DFT results

Crystal; Symmetry; Case; Functional; Remark; Equilibrium activation energy of diffusion by Zr vacancies, from its most stable site (Zr-rich) [eV]; Equilibrium activation energy of diffusion by Zr vacancies, from its most stable site (C-rich) [eV]
zirconium carbide; Fm3̄m, cubic; Mg solute, chemical potentials bounded by the elemental phases or spontaneous vacancy formation, competing compounds not considered; optB86b-vdW on r2SCAN geometries; "the same calculation in r2SCAN missed its lab check; this route is in doubt"; 11.29; 10.11